Simulation summary

Within SOGGA, TaNb2Si2 [P4/mbm] is found to have an average DOS within approximately ±0.2 eV of the Fermi level of 0.618 states/eV per atom.
Within r²SCAN+rVV10, a nanosheet of silicon monotelluride [C2] (3 layers) is found to have an ionization potential of 4.26 eV.
Within r2SCAN, a (11-20)-oriented Ba2TlPCl2 surface [P-6m2] (6.6 Å film) is found to have an ionization potential of 2.70 eV.
N incorporated on the O sublattice (5-fold site) in Sr2ScNbO6 [C2/m] (1 in 24) was studied in r2SCAN, where its unit-cell edge length a equals 9.887 Å, its length of lattice vector b equals 5.690 Å, its lattice parameter c equals 5.738 Å, its average of the 2 shortest interatomic distances from the doping site equals 2.101 Å and its relative change in mean atomic volume equals 0.576 %.
Within r2SCAN, HfTaNb2C4 [R3m] is found to have a unit-cell edge length a of 3.191 Å and a lattice parameter c of 31.27 Å.
A film with its surfaces parallel to the (001) planes of CaCo4Sn6 (about 9 Å thick (on the ordered crystal's own axes), with Pb for the outermost Sn) was studied in LDA, where its vacuum work function equals 4.53 eV.
MgLaPd2 [R-3m] was studied in r2SCAN, where its unit-cell edge length a equals 4.535 Å and its lattice parameter c equals 14.67 Å.
Within r²SCAN+D3(BJ), Zr3PTe14 [Cm] (middle pair) (remark: doubtful: the cells may differ in a second way, such as a distortion that only some of them made, so their differences needn't come from the stated change) is found to have an energy change ΔE on forming the pair from isolated defects of 0.001 eV.
Within optPBE-vdW, a (0001)-oriented MgCoO3 surface [R-3] (4.5 Å film) is found to have a magnetic moment per atom of 0.20 μB per atom.
Ti2AgCu3 [P3m1] was studied in EAM (force field), where its mean atomic volume equals 15.1 Å³/atom.
In7N2P2Sb3 [R3m] was studied in HSE06, where its average DOS within approximately ±0.4 eV of the Fermi level equals 0.096 states/eV per atom.
a (10-10)-oriented CaCu2Si surface [P63/mmc] (10.5 Å film) was studied in PBEsol, where its surface energy γ equals 1.54 J/m2.
a (10-10)-oriented CsSnBi surface [P63mc] (15.8 Å film) was studied in N12, where its vacuum work function equals 2.51 eV.
Within HSE06, a neutral Zn-site vacancy (next to 3 S and 1 Te) in Mg2Zn4S5Te [P3] (36-atom cell) is found to have a calculated maximum bandgap in the neighbourhood of the Fermi energy of 2.345 eV, a calculated ε(lowest unoccupied) − ε(highest occupied) of 0.558 eV, a net spin magnetisation per cell of 2 μ_B and a largest on-site spin moment of 0.441 μ_B.
Lu incorporated on the Ti sublattice in cubic Laves phase TiCr2 (1 in 8) was studied in MS1, where its average DOS within approximately ±0.4 eV of the Fermi level equals 0.734 states/eV per atom.
Within PBEsol, the (11-20) surface of Li4BaBi2 [R-3m] (12.1 Å film) is found to have a calculated minimum direct band gap of 0.613 eV.